| Formula | Functional | Remark | Result |
|---|---|---|---|
| calcium titanate (001) covered by iridium (111) | r²SCAN+rVV10 | this method failed a lab check: a work of adhesion's change between two substrates | interfacial cleavage energy 1.09 J m⁻²; work of adhesion (capped at twice the metal surface energy) 1.09 J m⁻²; equilibrium contact angle 129 ° |
| yttrium fluoride (001) covered by lanthanum (111) | r²SCAN+rVV10 | this method failed a lab check: a work of adhesion's change between two substrates | interfacial cleavage energy 0.99 J m⁻²; work of adhesion (capped at twice the metal surface energy) 0.99 J m⁻²; equilibrium contact angle 81 ° |
| P4/mbm YB4(100) on Fm-3m LaS(100) | r²SCAN+rVV10 | - | work of separation (WoS) 1.86 J m⁻²; smallest cross-interface atomic separation 2.57 angstrom; Φ(film) − Φ(substrate) 1.70 eV |
| calcium carbonate (0001) on top of molybdenum diselenide (0001) | r²SCAN+rVV10 | - | work of separation (WoS) 0.24 J m⁻²; smallest cross-interface atomic separation 2.97 angstrom; interfacial dipole shift 0.19 eV |
| Rh(001) on TiO2(110) (brookite structure) | r²SCAN+rVV10 | this method failed a lab check: a work of adhesion's change between two substrates | interfacial cleavage energy 1.65 J m⁻²; work of adhesion (capped at twice the metal surface energy) 1.65 J m⁻²; equilibrium contact angle 118 ° |
| P42/mnm GeO2(100) on P-1 Mg2V2O7(001) | r²SCAN+rVV10 | - | work of separation (WoS) 1.00 J m⁻²; smallest cross-interface atomic separation 1.82 angstrom; interfacial dipole shift 1.34 eV |
| actinium dihydride (111) on top of ruthenium diboride (100) | r²SCAN+rVV10 | - | work of separation (WoS) 2.49 J m⁻²; smallest cross-interface atomic separation 1.29 angstrom; Φ(film) − Φ(substrate) -2.69 eV |
| Cd(0001) on Al2O3(01−12) (corundum structure) | r²SCAN+rVV10 | this method failed a lab check: a work of adhesion's change between two substrates | interfacial cleavage energy 0.67 J m⁻²; work of adhesion (capped at twice the metal surface energy) 0.67 J m⁻²; equilibrium contact angle 63 ° |
| Pm-3m TbMg(110) on Cmcm ZrSi2(001) | r²SCAN+rVV10 | - | work of separation (WoS) 2.45 J m⁻²; smallest cross-interface atomic separation 2.59 angstrom; Φ(film) − Φ(substrate) -0.78 eV |
| magnesium ditelluride (100) on top of strontium peroxide (001) | r²SCAN+rVV10 | - | work of separation (WoS) 0.32 J m⁻²; smallest cross-interface atomic separation 3.15 angstrom; interfacial dipole shift 0.34 eV |
| Ru(0001) on ZnO(11−20) (wurtzite structure) | r²SCAN+rVV10 | this method failed a lab check: a work of adhesion's change between two substrates | interfacial cleavage energy 1.85 J m⁻²; work of adhesion (capped at twice the metal surface energy) 1.85 J m⁻²; equilibrium contact angle 116 ° |
| lithium hydride (100) on top of orthorhombic barium titanate (100) | r²SCAN+rVV10 | - | work of separation (WoS) 1.54 J m⁻²; smallest cross-interface atomic separation 1.95 angstrom; interfacial dipole shift -0.42 eV |
| indium nitride (11-20) on top of tetragonal germanium dioxide (110) | r²SCAN+rVV10 | - | work of separation (WoS) 1.29 J m⁻²; smallest cross-interface atomic separation 2.09 angstrom; interfacial dipole shift -2.02 eV |
| Ccce AuSn4(010) on P63mc CdS(10-10) | r²SCAN+rVV10 | this method failed a lab check: work of separation | work of separation (WoS) 0.61 J m⁻² |
| calcium fluoride (110) covered by rhodium (111) | r²SCAN+rVV10 | this method failed a lab check: a work of adhesion's change between two substrates | interfacial cleavage energy 0.62 J m⁻²; work of adhesion (capped at twice the metal surface energy) 0.62 J m⁻²; equilibrium contact angle 140 ° |
| Ibam Ti6Ge5(110) on Pm-3m RuAl(100) | r²SCAN+rVV10 | - | work of separation (WoS) 5.38 J m⁻²; smallest cross-interface atomic separation 2.29 angstrom; Φ(film) − Φ(substrate) 0.16 eV |
| Pmc21 AlGaN2(010) [wurtzite (10-10)] on I-42d AgGaSe2(103) | r²SCAN+rVV10 | - | work of separation (WoS) 1.39 J m⁻²; smallest cross-interface atomic separation 1.91 angstrom; interfacial dipole shift -0.55 eV |
| GST (0001) on top of hexagonal molybdenum ditelluride (0001) | r²SCAN+rVV10 | - | work of separation (WoS) 0.29 J m⁻²; smallest cross-interface atomic separation 3.83 angstrom; interfacial dipole shift -0.02 eV |
| LiGa (111) on top of Y₅Ge₃ (0001) | r²SCAN+rVV10 | - | work of separation (WoS) 1.73 J m⁻²; smallest cross-interface atomic separation 2.68 angstrom; Φ(film) − Φ(substrate) 0.52 eV |
| β-silicon nitride-type silicon nitride (10−10) covered by CuAu (101) | r²SCAN+rVV10 | this method failed its lab check | interfacial cleavage energy 1.55 J m⁻²; work of adhesion (capped at twice the metal surface energy) 1.55 J m⁻²; equilibrium contact angle 84 ° |
| LaPb₃ (110) on top of gallium phosphide (110) | r²SCAN+rVV10 | this method failed a lab check: work of separation | work of separation (WoS) 1.06 J m⁻² |
| manganese arsenide (10-11) on top of hafnium disulfide (0001) | r²SCAN+rVV10 | this method failed a lab check: work of separation | work of separation (WoS) 1.03 J m⁻² |
| Nb₂Se₃ (10-1) on top of barium selenide (100) | r²SCAN+rVV10 | this method failed a lab check: work of separation | work of separation (WoS) 0.45 J m⁻² |
| SnF₃ (111) on top of strontium cyanamide (01-12) | r²SCAN+rVV10 | - | work of separation (WoS) 0.71 J m⁻²; smallest cross-interface atomic separation 2.13 angstrom; interfacial dipole shift 0.35 eV |